Calculated properties

Task: estimate the HSE06 result for N on O's site in amorphous In-Ga-Zn oxide (In:Ga:Zn = 4:2:3) (at an O site originally bonded to Ga at 1.83 Å, Zn at 2.03 Å, In at 2.18 Å) (remark: a learned potential made the glass; not checked against measurements, and a related check on crystals missed; the RPA puts such levels lower in energy; one site in one model).
Answer: transition level (+1/−1) below Ec 0.51 eV

Q: What does r2SCAN+rVV10 give for one H2 molecule in AlN glass (at the bottleneck of one simulation cell, within a ring of 3 Al and 3 N, centered 1.74 Å from the nearest atom of the unperturbed glass, shortest contact H···N 1.70 Å) (remark: a learned potential made the glass; for the intact gas, which may also react with the glass)?
A: The length of the diffusive jump over the energy barrier is 3.2 Å, the maximum net displacement of a glass atom in the jump over the barrier is 0.2 Å, the energy barrier for that single jump from its higher-energy side at coarser settings is 2.25 eV and the hopping barrier for that one jump from its deeper minimum, using coarser settings is 2.28 eV.

Task: estimate the LAK on r2SCAN geometries result for a Zn atom (bonded to 4 O; 3.62 Å from the defect) at interstitial H (charge -1; as a hydroxyl; nearest metals Ga at 2.5 Å, Ga at 2.6 Å, Ga at 2.6 Å, In at 2.7 Å and Ga at 3.4 Å) in amorphous In-Ga-Zn oxide (In:Ga:Zn = 1:2:1) (remark: such values missed their lab check; a learned potential made the glass; metals trap two of the electrons, and in HSE06 such forms are almost never as stable as charge +1; includes a lasting rearrangement of the glass; the sign means little, as η is near 1).
Answer: ⁶⁷Zn quadrupolar coupling constant C_Q -19.8 MHz

Q: What does LAK + Boltzmann transport with a constant mean free path give for Nb2CP (P63/mmc, no. 194) (r2SCAN-optimized geometry) (remark: the same calculation in r2SCAN missed its lab check)?
A: The ordinary Hall effect (OHE) coefficient in a weak a-axis magnetic field at 295 K (negative for electrons) is -1.23 ×10⁻¹⁰ m³/C, the normal Hall coefficient at 295 K in a weak magnetic field parallel to c (negative for n-type conduction) is -1.28 ×10⁻¹⁰ m³/C and the ordinary RH at 295 K (low-field limit, directional average, negative if electron-like) is -1.25 ×10⁻¹⁰ m³/C.

Task: estimate the LAK on r2SCAN geometries result for an O atom (bonded to 1 In, 1 Ga and 1 Zn at 1.85 to 2.10 Å) in reduced-density amorphous InGaZnO4 (ρ = 5.53 g cm⁻³) (melt-quench model no. 5, without defects) (remark: such values missed their lab check; a learned potential made the glass).
Answer: ¹⁷O quadrupole coupling constant (C_Q) 6.43 MHz

Task: estimate the r2SCAN+rVV10 result for gallium-doped tetragonal Hf0.5Zr0.5O2 (space group P42/nmc) with Ga on 6.25% of its cation sites and compensating vacancies on 1.56% of its O sites (on a (111) polar-phase template at +2% epitaxial strain, in its own energetically favored orientation, one Hf15Zr15Ga2O63 quasirandom configuration) (remark: the tetragonal cell is distorted, and is tetragonal only on average).
Answer: calculated density 7.995 g/cm3 and effective polar phonon frequency 219 cm^-1

Task: estimate the r2SCAN+rVV10 result for an I atom (bonded to Hf; I-Hf 2.82 Å; one of 2 alike) of intact adsorbed HfI4 on amorphous SiO2 with 4.1 OH per nm² (coverage 0.69 per nm²) (remark: one small patch, and a learned potential made the glass; the surface is metastable, as it has a lower form).
Answer: Δz above the uppermost heavy atom of the adsorbate-free surface -0.9 Å

Task: estimate the ωB97M-V//ωB97X-D3(BJ) result for electron attachment to an isolated SiO(OH) molecule with dissociation into neutral SiO and the OH⁻ anion (remark: not checked against measurements).
Answer: 0 K thermochemical threshold energy 0.78 eV

Task: estimate the PBE0-D3(BJ)/SMD//B3LYP-D4 result for Ge–Si oxidation by H2O2(aq) in SiGe modeled as the Ge(SiH3)2F-SiH3 cluster (3 extra explicit H2O, [etchant] = 1 M, multistep oxidation pathway) (remark: this method missed its lab check; the change with temperature is unreliable; ωB97M-V's barriers for Ge and SiGe are far above those from measured etch rates).
Answer: log₁₀(k_TST/s⁻¹) per bond (80 °C, [etchant] = 1 M) -3.1

Task: estimate the r2SCAN + Boltzmann transport with electron-phonon scattering result for B2 MgLa (remark: this method missed its lab check; the phonons aren't converged).
Answer: resistivity due to electron-phonon scattering at 295 K 60.1 μΩ-cm and λ_mfp at 295 K, from ρλ/ρe-ph 2.66 nm

Task: estimate the PBEsol result for lithium metaniobate (LiNbO3) (R3c, no. 161) (LiNbO3-type phase, stretched in the [2-1-13] direction under uniaxial stress conditions) (remark: the same calculation in r2SCAN missed its lab check).
Answer: ideal tensile strength σ_ideal at the first Cauchy stress maximum 9.80 GPa

Q: What does transition-state theory on r2SCAN+rVV10 give for the reaction O-H* + MoO2Cl2 → O-MoO2Cl* + HCl at a full inhibitor layer of ethanol (bound by EtOH + OH* → C2H5O* + H2O; 4.7 per nm²), less one molecule per cell, on a-Ta2O5 (4.7 OH/nm²) (supercell area 1.27 nm², p_gas = 10 Pa) (remark: not checked against measurements; from a constrained structure, not a true saddle; one patch of a glass that a learned potential made; the products lie above the transition state; the slab has a lower form; with estimated vibrations)?
A: The log10 of the net rate per site in s⁻¹ at 250 °C, ignoring competing reactions is 2.9, the log10 of the net rate per site in s⁻¹ at 400 °C, ignoring competing reactions is 2.6 and the log10 of the net rate per site in s⁻¹ at 550 °C, ignoring competing reactions is 2.4.

Task: estimate the B3LYP-D4/C-PCM result for the intermediate in the aqueous cleavage of the Ge-Si bond of Ge(SiH3)(OH)2-SiH3 (a cluster model of SiGe) by HF with HCl (3 further explicit waters, etchant at 1 mol/L, its parts already together, associative path; at this point: adduct).
Answer: Ge(central)–Si(leaving) bond length 2.401 Å, germanium–fluorine distance in the new bond 1.875 Å and angle θ between the newly formed bond and the bond to the leaving group (LG) 101 degrees

Task: estimate the RPBE result for tantalum(III) nitride (TaN) (P-6m2, no. 187) (WC prototype, fully relaxed shear in the (10-11)[-12-10] slip system) (remark: not checked against measurements).
Answer: γ_eng at τ_peak 17.5 %

Task: estimate the HSE06 on r2SCAN geometries result for an O atom (bonded to 1 In, 1 Ga and 1 Zn; 2.52 Å from the defect) at an O vacancy holding two H (charge 0; as two H on metals; the missing O was bonded to 3 Ga; nearest metals Ga at 1.8 Å, Ga at 2.0 Å, Ga at 2.4 Å, Ga at 2.8 Å and Zn at 3.2 Å) in amorphous mixed oxide of indium, gallium and zinc in the atomic proportions 1:4:1 (remark: such values missed their lab check; a learned potential made the glass).
Answer: ¹⁷O quadrupole coupling constant (C_Q) 5.52 MHz

Task: estimate the ωB97X-D3(BJ) result for the entrance-channel complex of the gas-phase InF3 + HI → InF2I + HF protolysis (spin-zero state).
Answer: distance between the H and F atoms that become bonded in the reaction 2.71 Å and Mayer bond order of the H–F bond formed in the reaction 0.00